First-principles data

Calculations on the barium palladium lead arsenide BaPd2PbAs in P4/nmm with r²SCAN yield a crystal density of 9.01 g cm⁻³, an energy relative to the most stable decomposition products of 30 meV/atom, a crystal binding energy relative to isolated atoms of 3.91 eV atom⁻¹ and a total DOS at the Fermi energy of 0.57 per eV per atom.

Calculations on the bismuth tin telluride Bi4SnTe7 in P-3m1 with optB86b-vdW yield a crystal density of 7.47 g cm⁻³ and an energy relative to the most stable decomposition products of 0 meV/atom.

Calculations on Li in an interstitial position (Li(i)) in hafnium niobium oxide HfNbO4 in I41md with r²SCAN (remark: may include the filling of a band) yield an E_b of one added Li atom of 0.49 eV and an insertion voltage for a single Li atom of 0.49 V.

With r²SCAN, we obtain for niobium monoboride in Fm-3m (spin-restricted) a crystal density of 7.03 g cm⁻³, a crystal binding energy relative to isolated atoms of 6.99 eV atom⁻¹ and a total DOS at the Fermi energy of 0.195 per eV per atom. When NbB (δ, orthorhombic, Cmcm) is measured, the density is 7.57 g/cm³ (theoretical density from lattice).

With r²SCANh, we obtain for chalcopyrite copper gallium selenide a calculated band gap of 1.27 eV. Measurements on it find a band gap of 1.66 eV (chalcopyrite).

With HSE, we obtain for rubidium ozonide in P21 a calculated minimum vertical gap between the valence and conduction bands of 3.65 eV and a calculated E_g (with SOC) of 3.03 eV.

With r²SCAN, we obtain for AgSbTe in Pnma an atomic volume of 33.3 A^3/atom.

With r²SCAN, we obtain for the tantalum gallium carbide Ta3Ga2C in P4132 a crystal density of 13.28 g cm⁻³, a crystal binding energy relative to isolated atoms of 6.64 eV atom⁻¹ and a total DOS at the Fermi energy of 0.236 per eV per atom.

With r²SCAN, we obtain for intermetallic V3Ni12Al in P-6m2 a mean energy for a set of vacant lattice sites of 1.60 eV.

Calculations on Ag16In15SbSe16S16 in C2 with HSEsol yield a formation energy per atom of -0.50 eV atom⁻¹.

Calculations on the (0001) facet of scandium nitride Sc2N in P-3m1 with r²SCAN yield a surface energy per unit area of 1.34 J/m^2.

Calculations on γ′-TaCo3 with r²SCAN yield a maximum atomic magnetic moment μ_max of 0.84 Bohr magnetons, a J_s of 0.45 T, an unsigned degree of spin polarisation at E_F of 92 % and an energy gain of the FM state over the most stable alternative spin configuration of 25 meV per magnetic atom.